According to r²SCAN with spin–orbit coupling, holes in Ba5SeS4 (space group Immm) has a Seebeck coefficient α for a doping density of 1e+18/cm³ at room temperature of 608 μV/K, a Seebeck coefficient α for a doping density of 1e+19/cm³ at room temperature of 412 μV/K, a Seebeck coefficient α for a doping density of 1e+20/cm³ at room temperature of 231 μV/K and a Seebeck coefficient α for a doping density of 1e+21/cm³ at room temperature of 79 μV/K.

At the HSE06 with spin–orbit coupling level, holes in Sr2ZnO3 (space group Pnma) shows a Seebeck coefficient α for a doping density of 1e+18/cm³ at room temperature of 660 μV/K, a Seebeck coefficient α for a doping density of 1e+19/cm³ at room temperature of 462 μV/K, a Seebeck coefficient α for a doping density of 1e+20/cm³ at room temperature of 270 μV/K and a Seebeck coefficient α for a doping density of 1e+21/cm³ at room temperature of 101 μV/K.

According to HSE06 with spin–orbit coupling, CB electrons in Rh2O3(III)-type In2O3 has a Seebeck coefficient α for a doping density of 1e+18/cm³ at room temperature of -290 μV/K, a Seebeck coefficient α for a doping density of 1e+19/cm³ at room temperature of -117 μV/K and a Seebeck coefficient α for a doping density of 1e+20/cm³ at room temperature of -31 μV/K.

At the r²SCAN with spin–orbit coupling level, holes in Sr3In(BO3)3 (space group R-3) (remark: The holes are so heavy that they may hop rather than move in bands, which the calculation assumes) shows a Seebeck coefficient α for a doping density of 1e+18/cm³ at room temperature of 817 μV/K, a Seebeck coefficient α for a doping density of 1e+19/cm³ at room temperature of 619 μV/K, a Seebeck coefficient α for a doping density of 1e+20/cm³ at room temperature of 420 μV/K and a Seebeck coefficient α for a doping density of 1e+21/cm³ at room temperature of 218 μV/K.

At the r²SCAN with spin–orbit coupling level, CB electrons in ordered Sc0.125Al0.875N (space group Cm, No. 8) shows a Seebeck coefficient α for a doping density of 1e+18/cm³ at room temperature of -345 μV/K, a Seebeck coefficient α for a doping density of 1e+19/cm³ at room temperature of -161 μV/K, a Seebeck coefficient α for a doping density of 1e+20/cm³ at room temperature of -59 μV/K and a Seebeck coefficient α for a doping density of 1e+21/cm³ at room temperature of -32 μV/K.

At the r²SCAN with spin–orbit coupling level, p-type conduction in ordered ZnTe0.8S0.2 (space group Imm2, No. 44) shows a Seebeck coefficient α for a doping density of 1e+18/cm³ at room temperature of 430 μV/K, a Seebeck coefficient α for a doping density of 1e+19/cm³ at room temperature of 243 μV/K, a Seebeck coefficient α for a doping density of 1e+20/cm³ at room temperature of 85 μV/K and a Seebeck coefficient α for a doping density of 1e+21/cm³ at room temperature of 26 μV/K.

At the r²SCAN with spin–orbit coupling level, CB electrons in Mg2Cd2TeSe3 (space group C2, No. 5) shows a Seebeck coefficient α for a doping density of 1e+18/cm³ at room temperature of -272 μV/K, a Seebeck coefficient α for a doping density of 1e+19/cm³ at room temperature of -106 μV/K and a Seebeck coefficient α for a doping density of 1e+20/cm³ at room temperature of -28 μV/K.

According to HSE06 with spin–orbit coupling, CB electrons in ZnTa2O6 (space group Pbcn, No. 60) has a Seebeck coefficient α for a doping density of 1e+18/cm³ at room temperature of -613 μV/K, a Seebeck coefficient α for a doping density of 1e+19/cm³ at room temperature of -414 μV/K, a Seebeck coefficient α for a doping density of 1e+20/cm³ at room temperature of -218 μV/K and a Seebeck coefficient α for a doping density of 1e+21/cm³ at room temperature of -66 μV/K.

At the HSE06 with spin–orbit coupling level, p-type conduction in Ta3SBr7 (space group Cm, No. 8) (remark: The holes are so heavy that they may hop rather than move in bands, which the calculation assumes) shows a Seebeck coefficient α for a doping density of 1e+18/cm³ at room temperature of 750 μV/K, a Seebeck coefficient α for a doping density of 1e+19/cm³ at room temperature of 552 μV/K, a Seebeck coefficient α for a doping density of 1e+20/cm³ at room temperature of 353 μV/K and a Seebeck coefficient α for a doping density of 1e+21/cm³ at room temperature of 151 μV/K.

According to r²SCAN with spin–orbit coupling, electrons in TiFeRhAl (space group F-43m) (remark: The undoped crystal's own electrons and holes change the coefficient by 10 μV/K or more up to 10¹⁸ per cm³ at 300 K, up to 10¹⁹ at 600 K and up to 10²⁰ at 900 K, and the second set's often at heavier doping and lower temperature too. Those values, of which some even have their sign reversed, hang on the gap, and on giving electrons and holes the same relaxation time. HSE06 gives these bands a gap of 1.28 eV) has a Seebeck coefficient α for a doping density of 1e+18/cm³ at room temperature of -678 μV/K, a Seebeck coefficient α for a doping density of 1e+19/cm³ at room temperature of -492 μV/K, a Seebeck coefficient α for a doping density of 1e+20/cm³ at room temperature of -295 μV/K and a Seebeck coefficient α for a doping density of 1e+21/cm³ at room temperature of -106 μV/K.

At the r²SCAN with spin–orbit coupling level, CB electrons in Ca3MgSe4 (space group P4/mmm, No. 123) shows a Seebeck coefficient α for a doping density of 1e+18/cm³ at room temperature of -448 μV/K, a Seebeck coefficient α for a doping density of 1e+19/cm³ at room temperature of -252 μV/K, a Seebeck coefficient α for a doping density of 1e+20/cm³ at room temperature of -79 μV/K and a Seebeck coefficient α for a doping density of 1e+21/cm³ at room temperature of -27 μV/K.

According to HSE06 with spin–orbit coupling, CB electrons in ScSeS (space group C2/m, No. 12) has a Seebeck coefficient α for a doping density of 1e+18/cm³ at room temperature of -478 μV/K, a Seebeck coefficient α for a doping density of 1e+19/cm³ at room temperature of -283 μV/K, a Seebeck coefficient α for a doping density of 1e+20/cm³ at room temperature of -113 μV/K and a Seebeck coefficient α for a doping density of 1e+21/cm³ at room temperature of -31 μV/K.

At the HSE06 with spin–orbit coupling level, electrons in Ag3TaTe4 (space group P-43m) shows a Seebeck coefficient α for a doping density of 1e+18/cm³ at room temperature of -621 μV/K, a Seebeck coefficient α for a doping density of 1e+19/cm³ at room temperature of -423 μV/K, a Seebeck coefficient α for a doping density of 1e+20/cm³ at room temperature of -230 μV/K and a Seebeck coefficient α for a doping density of 1e+21/cm³ at room temperature of -68 μV/K.

According to r²SCAN with spin–orbit coupling, CB electrons in epsilon-InSe has a Seebeck coefficient α for a doping density of 1e+18/cm³ at room temperature of -228 μV/K, a Seebeck coefficient α for a doping density of 1e+19/cm³ at room temperature of -79 μV/K and a Seebeck coefficient α for a doping density of 1e+20/cm³ at room temperature of -20 μV/K.

At the HSE06 with spin–orbit coupling level, CB electrons in Ba2NBr (space group R-3m, No. 166) shows a Seebeck coefficient α for a doping density of 1e+18/cm³ at room temperature of -528 μV/K, a Seebeck coefficient α for a doping density of 1e+19/cm³ at room temperature of -331 μV/K, a Seebeck coefficient α for a doping density of 1e+20/cm³ at room temperature of -150 μV/K and a Seebeck coefficient α for a doping density of 1e+21/cm³ at room temperature of -40 μV/K.

At the HSE06 with spin–orbit coupling level, holes in CsPO2F2 (space group Pnma) (remark: The holes are so heavy that they may hop rather than move in bands, which the calculation assumes) shows a Seebeck coefficient α for a doping density of 1e+18/cm³ at room temperature of 797 μV/K, a Seebeck coefficient α for a doping density of 1e+19/cm³ at room temperature of 598 μV/K, a Seebeck coefficient α for a doping density of 1e+20/cm³ at room temperature of 400 μV/K and a Seebeck coefficient α for a doping density of 1e+21/cm³ at room temperature of 199 μV/K.

At the r²SCAN with spin–orbit coupling level, CB electrons in MgAl2H8 (space group P-3m1, No. 164) shows a Seebeck coefficient α for a doping density of 1e+18/cm³ at room temperature of -553 μV/K, a Seebeck coefficient α for a doping density of 1e+19/cm³ at room temperature of -356 μV/K, a Seebeck coefficient α for a doping density of 1e+20/cm³ at room temperature of -168 μV/K and a Seebeck coefficient α for a doping density of 1e+21/cm³ at room temperature of -44 μV/K.

At the HSE06 with spin–orbit coupling level, p-type conduction in chalcopyrite NaPN2 shows a Seebeck coefficient α for a doping density of 1e+18/cm³ at room temperature of 776 μV/K, a Seebeck coefficient α for a doping density of 1e+19/cm³ at room temperature of 577 μV/K, a Seebeck coefficient α for a doping density of 1e+20/cm³ at room temperature of 381 μV/K and a Seebeck coefficient α for a doping density of 1e+21/cm³ at room temperature of 194 μV/K.

According to r²SCAN with spin–orbit coupling, p-type conduction in ordered Cd0.5Zn0.5O (space group P-4m2, No. 115) (remark: The undoped crystal's own electrons and holes change the coefficient by 10 μV/K or more up to 10¹⁹ per cm³ at 600 K and up to 10²⁰ at 900 K, and the second set's often at heavier doping and lower temperature too. Those values, of which some even have their sign reversed, hang on the gap, and on giving electrons and holes the same relaxation time. r2SCAN usually makes a gap too narrow. HSE06 gives these bands a gap of 1.44 eV) has a Seebeck coefficient α for a doping density of 1e+18/cm³ at room temperature of 613 μV/K, a Seebeck coefficient α for a doping density of 1e+19/cm³ at room temperature of 418 μV/K, a Seebeck coefficient α for a doping density of 1e+20/cm³ at room temperature of 231 μV/K and a Seebeck coefficient α for a doping density of 1e+21/cm³ at room temperature of 95 μV/K.

At the r²SCAN with spin–orbit coupling level, p-type conduction in BaCa2Ti2H14 (space group I4/mmm, No. 139) shows a Seebeck coefficient α for a doping density of 1e+18/cm³ at room temperature of 605 μV/K, a Seebeck coefficient α for a doping density of 1e+19/cm³ at room temperature of 407 μV/K, a Seebeck coefficient α for a doping density of 1e+20/cm³ at room temperature of 209 μV/K and a Seebeck coefficient α for a doping density of 1e+21/cm³ at room temperature of 42 μV/K.

According to r²SCAN with spin–orbit coupling, electrons in Ba2HfS4 (space group I4/mmm) has a Seebeck coefficient α for a doping density of 1e+18/cm³ at room temperature of -448 μV/K, a Seebeck coefficient α for a doping density of 1e+19/cm³ at room temperature of -251 μV/K and a Seebeck coefficient α for a doping density of 1e+20/cm³ at room temperature of -69 μV/K.

At the HSE06 with spin–orbit coupling level, holes in LaBiS3 (space group P21/m) shows a Seebeck coefficient α for a doping density of 1e+18/cm³ at room temperature of 567 μV/K, a Seebeck coefficient α for a doping density of 1e+19/cm³ at room temperature of 371 μV/K, a Seebeck coefficient α for a doping density of 1e+20/cm³ at room temperature of 192 μV/K and a Seebeck coefficient α for a doping density of 1e+21/cm³ at room temperature of 39 μV/K.

According to HSE06 with spin–orbit coupling, electrons in CuAlSnSe4 (space group I-4) has a Seebeck coefficient α for a doping density of 1e+18/cm³ at room temperature of -294 μV/K, a Seebeck coefficient α for a doping density of 1e+19/cm³ at room temperature of -125 μV/K, a Seebeck coefficient α for a doping density of 1e+20/cm³ at room temperature of -83 μV/K and a Seebeck coefficient α for a doping density of 1e+21/cm³ at room temperature of -35 μV/K.

At the HSE06 with spin–orbit coupling level, CB electrons in P2TeSe6 (space group R3, No. 146) shows a Seebeck coefficient α for a doping density of 1e+18/cm³ at room temperature of -594 μV/K, a Seebeck coefficient α for a doping density of 1e+19/cm³ at room temperature of -397 μV/K, a Seebeck coefficient α for a doping density of 1e+20/cm³ at room temperature of -209 μV/K and a Seebeck coefficient α for a doping density of 1e+21/cm³ at room temperature of -58 μV/K.

At the HSE06 with spin–orbit coupling level, holes in CaGeO3 (space group C2/c) shows a Seebeck coefficient α for a doping density of 1e+18/cm³ at room temperature of 663 μV/K, a Seebeck coefficient α for a doping density of 1e+19/cm³ at room temperature of 466 μV/K, a Seebeck coefficient α for a doping density of 1e+20/cm³ at room temperature of 274 μV/K and a Seebeck coefficient α for a doping density of 1e+21/cm³ at room temperature of 117 μV/K.

According to HSE06 with spin–orbit coupling, CB electrons in C4H7N8NaO3 (space group P-1, No. 2) has a Seebeck coefficient α for a doping density of 1e+18/cm³ at room temperature of -669 μV/K, a Seebeck coefficient α for a doping density of 1e+19/cm³ at room temperature of -471 μV/K, a Seebeck coefficient α for a doping density of 1e+20/cm³ at room temperature of -273 μV/K and a Seebeck coefficient α for a doping density of 1e+21/cm³ at room temperature of -84 μV/K.

According to r²SCAN with spin–orbit coupling, p-type conduction in alpha-cristobalite SiO2 (space group P4_12_12, No. 92) has a Seebeck coefficient α for a doping density of 1e+18/cm³ at room temperature of 604 μV/K, a Seebeck coefficient α for a doping density of 1e+19/cm³ at room temperature of 407 μV/K, a Seebeck coefficient α for a doping density of 1e+20/cm³ at room temperature of 224 μV/K and a Seebeck coefficient α for a doping density of 1e+21/cm³ at room temperature of 125 μV/K.

According to HSE06 with spin–orbit coupling, p-type conduction in CaBi2PdO6 (space group R3, No. 146) has a Seebeck coefficient α for a doping density of 1e+18/cm³ at room temperature of 614 μV/K, a Seebeck coefficient α for a doping density of 1e+19/cm³ at room temperature of 416 μV/K, a Seebeck coefficient α for a doping density of 1e+20/cm³ at room temperature of 227 μV/K and a Seebeck coefficient α for a doping density of 1e+21/cm³ at room temperature of 92 μV/K.

According to HSE06 with spin–orbit coupling, holes in CuPt-ordered Ga2AsP (space group R3m) has a Seebeck coefficient α for a doping density of 1e+18/cm³ at room temperature of 383 μV/K, a Seebeck coefficient α for a doping density of 1e+19/cm³ at room temperature of 210 μV/K, a Seebeck coefficient α for a doping density of 1e+20/cm³ at room temperature of 100 μV/K and a Seebeck coefficient α for a doping density of 1e+21/cm³ at room temperature of 40 μV/K.

At the r²SCAN with spin–orbit coupling level, CB electrons in K2Na4Be2O5 (space group P4_2/mnm, No. 136) shows a Seebeck coefficient α for a doping density of 1e+18/cm³ at room temperature of -390 μV/K, a Seebeck coefficient α for a doping density of 1e+19/cm³ at room temperature of -200 μV/K and a Seebeck coefficient α for a doping density of 1e+20/cm³ at room temperature of -62 μV/K.

According to r²SCAN with spin–orbit coupling, CB electrons in Y4C7 (space group P2_1/c, No. 14) (remark: The undoped crystal's own electrons and holes change the coefficient by 10 μV/K or more up to 10¹⁹ per cm³ at 300 K, up to 10¹⁹ at 600 K and up to 10²⁰ at 900 K, and the second set's often at heavier doping and lower temperature too. Those values hang on the gap, and on giving electrons and holes the same relaxation time. r2SCAN usually makes a gap too narrow. HSE06 gives these bands a gap of 0.33 eV) has a Seebeck coefficient α for a doping density of 1e+18/cm³ at room temperature of -84 μV/K, a Seebeck coefficient α for a doping density of 1e+19/cm³ at room temperature of -158 μV/K and a Seebeck coefficient α for a doping density of 1e+20/cm³ at room temperature of -59 μV/K.

According to r²SCAN with spin–orbit coupling, CB electrons in ReP3 (space group Pnma, No. 62) (remark: The undoped crystal's own electrons and holes change the coefficient by 10 μV/K or more up to 10¹⁹ per cm³ at 300 K, up to 10²⁰ at 600 K and up to 10²⁰ at 900 K, and the second set's often at heavier doping and lower temperature too. Those values hang on the gap, and on giving electrons and holes the same relaxation time. r2SCAN usually makes a gap too narrow. HSE06 gives these bands a gap of 0.39 eV) has a Seebeck coefficient α for a doping density of 1e+18/cm³ at room temperature of -127 μV/K, a Seebeck coefficient α for a doping density of 1e+19/cm³ at room temperature of -301 μV/K, a Seebeck coefficient α for a doping density of 1e+20/cm³ at room temperature of -187 μV/K and a Seebeck coefficient α for a doping density of 1e+21/cm³ at room temperature of -93 μV/K.